Simulation summary

Calculations on copper(I) nitride (P6322) with PBEsol yield a lowest optical-branch frequency at the BZ center (negative for an imaginary mode) of -48.09 cm-1.

Experiment gives unstrained MnRh (tetragonal CuAu (L1_0) type, P4/mmm) an ordered moment of 2.3 μB (for Mn, 77 K, neutron diffraction). With r2SCAN, we obtain for MnRh (Pm-3m) (+0.8% biaxial strain in the (110) plane) a N(E) within ~0.2 eV of E_F of 0.845 states/eV per atom, a mean Fermi velocity ⟨v_F⟩ of 3.987 10⁵ m/s, a spin polarization P close to the Fermi level of 65.70 %, a largest atomic spin magnetic moment of 3.783 μB, a strain-induced change in total energy of 1.971 meV atom⁻¹ and an average in-plane stress (tensile positive) of 2.583 GPa.

Calculations on HfInZr (P4/nmm) with r2SCAN yield a heat of formation of -0.20 eV atom⁻¹.

Calculations on ordered MgP0.5As1.5 (Cmc21) with MS-PBEl yield a mean atomic volume of 24.9 Å³/atom.